- gaseous SiCl3(OAc): PBE0-D3(BJ) Si-Cl internuclear separation (center-ligand) 2.018 angstrom, d_min(Si-O), central atom to ligand 1.649 angstrom, largest Si-O separation between central Si and a ligand O 2.922 angstrom, IAO partial charge of the central Si atom 1.31 e, atoms-in-molecules (AIM) charge of the central Si atom 3.05 e
- the transition state of the gas-phase reaction HCl + Si(OH)(OSiH3)3 → H2O + SiCl(OSiH3)3, singlet path; second reactant: a molecular model of a lone silanol; surface modeled: silica: ωB97X-D3(BJ) length of the developing silicon–chlorine bond 2.50 angstrom, Mayer bond order of the forming Si-Cl bond 0.55
- gas-phase formation of SiHCl₂I and AlClI₂ from SiHCl₃ and AlI₃ via ligand exchange: ωB97X-D3(BJ) Si–Cl bond distance (reacting bond, first reactant) 2.03 angstrom, Si–Cl Mayer bond order in the first reactant (reacting bond) 1.22, Hirshfeld partial charge on the Si atom of the first reactant 0.35 e, r(Al-I) for the reacting bond of reactant 2 2.43 angstrom, Mayer bond order of the reacting Al-I bond in the second reactant 1.29, Hirshfeld partial charge on the Al atom of the second reactant 0.35 e
- second transition state in the aqueous cleavage of the Si-Cl bond of SiCl2(OH)-Cl by water, 3 further explicit waters, in pure water, associative path; at this point: H transfer: B3LYP-D4/C-PCM Si–Cl distance to the leaving group 2.305 angstrom, magnitude of the imaginary frequency ν‡ 292 cm^-1
- the transition state of the gas-phase reaction MoOCl4 + Si(NH2)(OSiH3)3 → MoO(NH2)Cl3 + SiCl(OSiH3)3, singlet path; second reactant: a molecular model of an amino group on oxide; surface modeled: silicon oxynitride: ωB97X-D3(BJ) length of the developing silicon–chlorine bond 2.31 angstrom, Mayer bond order of the forming Si-Cl bond 0.63
- first transition state in the aqueous cleavage of the Si-Cl bond of SiCl3-Cl by water (helped by HF), 3 further explicit waters, etchant at 1 mol/L, associative path; at this point: Si-F forms and H transfer: B3LYP-D4/C-PCM Si–Cl distance to the leaving group 2.050 angstrom, magnitude of the imaginary frequency ν‡ 154 cm^-1, r(Si–F, forming) 2.467 angstrom, angle between the forming bond and the leaving-group bond 79 degrees
- gas-phase reaction SiHCl₃ + N₂H₄ → SiHCl₂NHNH₂ + HCl: ωB97X-D3(BJ) Si–Cl bond distance (reacting bond, first reactant) 2.03 angstrom, Si–Cl Mayer bond order in the first reactant (reacting bond) 1.22, Hirshfeld partial charge on the Si atom of the first reactant 0.35 e, r(H-N) for the reacting bond of reactant 2 1.02 angstrom, Mayer bond order of the reacting H-N bond in the second reactant 0.99
- transition structure for forming SiH₂Cl and SiH₃Cl from SiH₂Cl₂ and SiH₃ by gas-phase abstraction, doublet pathway: ωB97X-D3(BJ) d(Si–Cl) of the breaking bond 2.30 angstrom, MBO(Si–Cl) for the breaking bond 0.69, length of the developing silicon–chlorine bond 2.58 angstrom, Mayer bond order of the forming Si-Cl bond 0.42
- the transition state of the gas-phase ligand exchange SiCl4 + Si2H6 → SiHCl3 + SiH3SiH2Cl, singlet path: ωB97X-D3(BJ) d(Si–Cl) of the breaking bond 2.18 angstrom, MBO(Si–Cl) for the breaking bond 0.82, d(Si–H) of the breaking bond 1.68 angstrom, MBO(Si–H) for the breaking bond 0.43, length of the developing silicon–hydrogen bond 1.62 angstrom, Mayer bond order of the forming Si-H bond 0.50
- gaseous SiCl(OH)3⁻, doublet, in loosely held pieces, anion of: chlorotrihydroxysilane: ωB97X-D3(BJ) (remark: the ion is at best metastable) distance between the silicon and chlorine atoms 3.603 angstrom, shortest silicon–oxygen distance 1.643 angstrom
- first-order saddle point on the gas-phase potential energy surface for WCl₅ + SiH(OSiH₃)₃ → WHCl₄ + SiCl(OSiH₃)₃, doublet path; second reactant: a molecular model of a hydride; surface modeled: silica: ωB97X-D3(BJ) length of the developing silicon–chlorine bond 2.36 angstrom, Mayer bond order of the forming Si-Cl bond 0.61
- gas-phase reaction of Ru(CO)₃ with SiH₂Cl₂ giving the oxidative-addition product Ru(SiH₂Cl)Cl(CO)₃: ωB97X-D3(BJ) Si···Cl separation in the product after cleavage of this bond 3.63 angstrom, Mayer bond order between the formerly bonded Si and Cl atoms in the product 0.00, new Ru–Si bond length in the product 2.30 angstrom, Mayer bond order of the product's new ruthenium–silicon bond 1.03, new Ru–Cl bond length in the product 2.32 angstrom, Mayer bond order of the product's new ruthenium–chlorine bond 0.91
- [SiCl(CH₃)₃···cyclo-(OSiH₂OSiH₂OSiH₂)]‡ transition state on the gas-phase pathway to Si(CH₃)₃(OSiH₂OSiH₂OSiH₂Cl), singlet path; second reactant: a molecular model of a siloxane ring of three Si; surface modeled: silica: ωB97X-D3(BJ) d(Si–Cl) of the breaking bond 2.41 angstrom, MBO(Si–Cl) for the breaking bond 0.62, d(Si–O) of the breaking bond 1.73 angstrom, MBO(Si–O) for the breaking bond 0.80, length of the developing silicon–oxygen bond 2.00 angstrom, Mayer bond order of the forming Si-O bond 0.47
- product-side complex on the gas-phase pathway from WCl₅ + Si(NH₂)₄ to W(NH₂)Cl₄ + SiCl(NH₂)₃, doublet; second reactant: a molecular model of an amino group; surface modeled: silicon nitride: ωB97X-D3(BJ) separation of the silicon and chlorine atoms between which the reaction forms a bond 2.05 angstrom, bond order (Mayer) of the Si–Cl bond formed on going from reactants to products 1.16
- first-order saddle point on the gas-phase potential energy surface for SiCl(CH₃)₃ + Si(NH₂)₄ → Si(CH₃)₃(NH₂) + SiCl(NH₂)₃, singlet path, step 2 of 2; second reactant: a molecular model of an amino group; surface modeled: silicon nitride: ωB97X-D3(BJ) length of the Si–Cl bond that is cleaved in the reaction 3.50 angstrom, Si–Cl Mayer BO (bond cleaved in the reaction) 0.03, length of the Si–N bond that is cleaved in the reaction 2.05 angstrom, Si–N Mayer BO (bond cleaved in the reaction) 0.60, separation of the silicon and nitrogen atoms between which the reaction forms a bond 1.81 angstrom, bond order (Mayer) of the Si–N bond formed on going from reactants to products 0.88
- gaseous SiCl3(NSi2H6), name: trichloro(disilylamino)silane: ωB97X-D3(BJ) distance from the silicon centre to a ligand chlorine atom 2.032 angstrom, distance from the silicon centre to a ligand nitrogen atom 1.686 angstrom, smallest Cl-Si-Cl angle (at the central atom) 107 degrees, largest Cl-Si-Cl angle (at the central atom) 109 degrees, smallest Cl-Si-N angle (at the central atom) 109 degrees, largest Cl-Si-N angle (at the central atom) 112 degrees
- gas-phase oxidative addition Ru(tmm)(CO)2 + SiH2Cl2 → Ru(SiH2Cl)(tmm)Cl(CO)2, tmm: trimethylenemethane: ωB97X-D3(BJ) Si···Cl separation in the product after cleavage of this bond 4.58 angstrom, Mayer bond order between the formerly bonded Si and Cl atoms in the product 0.00, new Ru–Si bond length in the product 2.39 angstrom, Mayer bond order of the product's new ruthenium–silicon bond 0.82, new Ru–Cl bond length in the product 2.40 angstrom, Mayer bond order of the product's new ruthenium–chlorine bond 0.92
- gaseous SiCl2Br⁻, singlet, anion of: bromodichlorosilyl radical: ωB97X-D3(BJ) distance from the silicon centre to a ligand chlorine atom 2.180 angstrom, distance between the silicon and bromine atoms 2.375 angstrom, θ(Br–Si–Cl) 97 degrees, chlorine–silicon–chlorine angle 97 degrees
- the transition state of the gas-phase ligand exchange SiHCl3 + AlH3 → SiH2Cl2 + AlH2Cl, singlet path: ωB97X-D3(BJ) d(Si–Cl) of the breaking bond 2.13 angstrom, MBO(Si–Cl) for the breaking bond 0.93, d(Al–H) of the breaking bond 1.61 angstrom, MBO(Al–H) for the breaking bond 0.71, length of the developing silicon–hydrogen bond 2.11 angstrom, Mayer bond order of the forming Si-H bond 0.22
- transition state in the aqueous cleavage of the Si-Cl bond of Si(SiH3)3-Cl (a cluster model of silicon after a halogen's etch) by water (helped by NH4⁺), 3 further explicit waters, etchant at 1 mol/L, direct path with no adduct; at this point: Si-O forms, Si-Cl breaks and H transfer: B3LYP-D4/C-PCM Si–Cl distance to the leaving group 2.622 angstrom, magnitude of the imaginary frequency ν‡ 524 cm^-1, r(Si–O, forming) 1.873 angstrom, angle between the forming bond and the leaving-group bond 178 degrees
- the transition state of the gas-phase ligand exchange SiHCl3 + SiH2I2 → SiHCl2I + SiH2ClI, singlet path: ωB97X-D3(BJ) length of the developing silicon–chlorine bond 2.42 angstrom, Mayer bond order of the forming Si-Cl bond 0.59
- reactant-side complex (MoOCl₄ + Si(OH)(OSiH₃)₃ → MoO(OH)Cl₃ + SiCl(OSiH₃)₃, gas phase), singlet; second reactant: a molecular model of a lone silanol; surface modeled: silica: ωB97X-D3(BJ) separation of the silicon and chlorine atoms between which the reaction forms a bond 3.40 angstrom, bond order (Mayer) of the Si–Cl bond formed on going from reactants to products 0.03
- pre-reactive complex for gas-phase ligand exchange between RhCl(CO)₂ and Si₂H₆ to form RhH(CO)₂ and SiH₃SiH₂Cl, multiplicity = 1: ωB97X-D3(BJ) separation of the silicon and chlorine atoms between which the reaction forms a bond 4.39 angstrom, bond order (Mayer) of the Si–Cl bond formed on going from reactants to products 0.04
- product complex of the vapor-phase ligand redistribution SiH₂Cl₂ + AlI₃ → SiH₂ClI + AlClI₂, multiplicity = 1: ωB97X-D3(BJ) length of the Si–Cl bond that is cleaved in the reaction 3.34 angstrom, Si–Cl Mayer BO (bond cleaved in the reaction) 0.07, length of the Al–I bond that is cleaved in the reaction 2.73 angstrom, Al–I Mayer BO (bond cleaved in the reaction) 0.51, separation of the silicon and iodine atoms between which the reaction forms a bond 2.47 angstrom, bond order (Mayer) of the Si–I bond formed on going from reactants to products 1.00